DFT results

BaW2TeO9 [P21] | r2SCAN | ε<sub>∞</sub> 4.16 | min. optical phonon freq. (Γ point) 44 cm⁻¹ | ω<sub>max</sub>(Γ) with LO–TO splitting 954 cm⁻¹ | average frequency of the IR-active modes 92 cm⁻¹
platinum tantalum telluride (PtTaTe<sub>5</sub>) [Cmcm] | r2SCAN+rVV10 | plasma frequency maximized over polarization directions 4.22 eV | average in-plane plasma frequency 3.69 eV
Li6NCl3 [Fm-3m] | HSE06 | calculated direct band gap 3.81 eV
KTlF2 [R-3m] | r2SCAN | mass density 5.80 g/cc | decomposition energy ΔE<sub>d</sub> (compound minus competing phases) 28 meV atom⁻¹ | E<sub>coh</sub> per atom 3.55 eV per atom
Ti2MoIr [Fm-3m] | r2SCAN | mass density 10.59 g/cc | decomposition energy ΔE<sub>d</sub> (compound minus competing phases) -31 meV atom⁻¹ | E<sub>coh</sub> per atom 6.21 eV per atom | density of states at the Fermi level 0.94 per eV per atom
intermetallic HgPb<sub>3</sub> [Pm-3m] | r2SCAN | V/N 29.4 Å3/atom
fluorite-type uranium dinitride | time-dependent LDA | TDDFT principal electron energy-loss peak position 36.0 eV
intermetallic MgPt<sub>2</sub>Al<sub>2</sub> [P-3m1] | PBEsol | electrical resistivity at 300 K 8.6 μΩ cm
Rb<sub>2</sub>TlSbI<sub>6</sub> [I4/m] | r2SCAN+rVV10, averaged at 300 K | avg. m<sub>h</sub>* 0.18 m_e
intermetallic CaMgIn [P-62m] | PBEsol | V/N 26.1 Å3/atom
Bi2GaReO8 [Amm2] | r2SCAN | formation energy -1.60 eV per atom
zinc niobium vanadium oxide (ZnNbVO<sub>6</sub>) [Cm] | r2SCAN+rVV10 | formation energy -2.49 eV per atom
Th<sub>2</sub>GeN<sub>2</sub>Te<sub>2</sub> [R-3m] | HSE06 | calculated energy band gap 1.46 eV
cuprostibite (dicopper antimonide) | phonons alone in r2SCAN, at 300 K | electron λ<sub>mfp</sub> (300 K, r2SCAN) 12.8 nm
BaZnGaPb2 [I4mm] | r2SCAN | formation energy -0.41 eV per atom
intermetallic Pd<sub>3</sub>Be [P4/mmm] | PBEsol | e-ph-limited resistivity at room temperature, minimised over current direction 3.61 μΩ cm | maximum-to-minimum directional resistivity ratio 2.88 | resistivity due to phonon scattering at 77 K, calculated with Ziman's formula 0.70 μΩ cm | temperature coefficient of resistivity (TCR) due to electron-phonon scattering at room temperature 0.37 % per K | electron momentum relaxation time at room temperature (Drude model) 28.2 fs | plasma frequency (PBEsol) 6.13 eV